Simulation summary

compound & symmetry & system & method & remark & result \\
\hline
NaN3 & R-3m & under uniaxial strain of +3% in the [11-20] direction, other dimensions fixed & SevenNet-0 (machine-learned potential) & - & E_strained − E_unstrained 1.564 meV atom⁻¹; tension-positive uniaxial stress 1.045 GPa \\
HgMgS2 & P-4m2 & +2% (001) biaxial strain & SevenNet-l3i5 (machine-learned potential) & - & E_strained − E_unstrained 2.593 meV atom⁻¹; average in-plane stress (tensile positive) 0.825 GPa \\
sphalerite-type CdTe & - & +1% (001) biaxial strain & PET-MAD-S 1.6+D3(BJ) (machine-learned potential) & - & E_strained − E_unstrained 0.555 meV atom⁻¹; average in-plane stress (tensile positive) 0.264 GPa \\
C & R-3m & -3% (0001) biaxial strain & GFN1-xTB (tight binding) & - & E_strained − E_unstrained 78.84 meV atom⁻¹; average in-plane stress (tensile positive) -51.71 GPa \\
NaCl-type LiI & - & under uniaxial strain of +2% in the [001] direction, other dimensions fixed & PBE+SOC & - & E_strained − E_unstrained 1.046 meV atom⁻¹; tension-positive uniaxial stress 0.583 GPa \\
Ca3BN3 & P4/mmm & -3.6% (001) biaxial strain & SevenNet-l3i5 (machine-learned potential) & - & E_strained − E_unstrained 19.00 meV atom⁻¹; average in-plane stress (tensile positive) -5.984 GPa \\
NaNCO & R3m & -2% (11-20) biaxial strain & vdW-DF & - & E_strained − E_unstrained 3.019 meV atom⁻¹; average in-plane stress (tensile positive) -1.430 GPa \\
cuprite (Cu2O) & - & +1% (001) biaxial strain & PET-OMAD-S (machine-learned potential) & - & E_strained − E_unstrained 0.027 meV atom⁻¹; average in-plane stress (tensile positive) 0.019 GPa \\
ZnO & F-43m & +2.25% biaxial strain in the (001) plane & rigid-ion Morse (force field) & - & E_strained − E_unstrained 2.563 meV atom⁻¹; average in-plane stress (tensile positive) 1.468 GPa \\
delafossite CoPtO2 & - & +3% (0001) biaxial strain & CHGNet 0.3.0 (machine-learned potential) & - & E_strained − E_unstrained 12.26 meV atom⁻¹; average in-plane stress (tensile positive) 5.227 GPa \\
Al2PSb & P-4m2 & under uniaxial strain of +2.4% in the [110] direction, other dimensions fixed & DFT-LDA & - & E_strained − E_unstrained 4.529 meV atom⁻¹; tension-positive uniaxial stress 2.514 GPa \\
wurtzite SiGe & P63mc & (0001) biaxial strain, ε_∥ = +3.6%, ε_⊥ = 0 & DFT-LDA & - & E_strained − E_unstrained 34.32 meV atom⁻¹; average in-plane stress (tensile positive) 6.810 GPa \\
Na2O & Fm-3m & -2% uniaxial deformation along [001] & optB88-vdW & - & E_strained − E_unstrained 1.921 meV atom⁻¹; tension-positive uniaxial stress -2.067 GPa \\
B2NP & P3m1 & -1.5% (0001) biaxial strain & DFT (PBE) & - & E_strained − E_unstrained 7.357 meV atom⁻¹; average in-plane stress (tensile positive) -8.481 GPa \\
Al3BN2P2 & P-4m2 & +0.8% uniaxial deformation along [001] & r2SCAN meta-GGA & - & E_strained − E_unstrained 0.358 meV atom⁻¹; tension-positive uniaxial stress 1.268 GPa \\
GeC & R-3m & under uniaxial strain of +3% in the [1-100] direction, other dimensions fixed & PET-MAD-S 1.6 (machine-learned potential) & - & E_strained − E_unstrained 11.60 meV atom⁻¹; tension-positive uniaxial stress 9.676 GPa \\
AlBN2 & P3m1 & (10-10) biaxial strain, ε_∥ = +2.4%, ε_⊥ = 0 & PET-OMat-S (machine-learned potential) & - & E_strained − E_unstrained 17.29 meV atom⁻¹; average in-plane stress (tensile positive) 13.23 GPa \\
HfSiC2 & R3m & under uniaxial strain of +2% in the [0001] direction, other dimensions fixed & MACE-MPA-0 (machine-learned potential) & - & E_strained − E_unstrained 4.388 meV atom⁻¹; tension-positive uniaxial stress 5.000 GPa \\
InBN2 & P-4m2 & -3% biaxial strain in the (001) plane & PET-OMat-S (machine-learned potential) & - & E_strained − E_unstrained 19.64 meV atom⁻¹; average in-plane stress (tensile positive) -10.59 GPa \\
hexagonal close-packed Zn & - & -1.2% (0001) biaxial strain & PBEsol+D3(BJ) & doubtful & E_strained − E_unstrained 3.092 meV atom⁻¹ \\
Zr2N2S & P-3m1 & -1% (0001) biaxial strain & PET-MAD-S 1.6 (machine-learned potential) & - & E_strained − E_unstrained 3.355 meV atom⁻¹; average in-plane stress (tensile positive) -3.753 GPa \\
AlB2N2P & I-4m2 & under uniaxial strain of -3.6% in the [100] direction, other dimensions fixed & PET-MAD-S 1.6 (machine-learned potential) & - & E_strained − E_unstrained 16.87 meV atom⁻¹; tension-positive uniaxial stress -16.20 GPa \\
InNaO2 & R-3m & (0001) biaxial strain, ε_∥ = +3.6%, ε_⊥ = 0 & SevenNet-l3i5 (machine-learned potential) & - & E_strained − E_unstrained 26.12 meV atom⁻¹; average in-plane stress (tensile positive) 8.317 GPa \\
rock-salt PbTe & - & +1.5% (001) biaxial strain & PET-OMat-S (machine-learned potential) & - & E_strained − E_unstrained 4.748 meV atom⁻¹; average in-plane stress (tensile positive) 1.377 GPa \\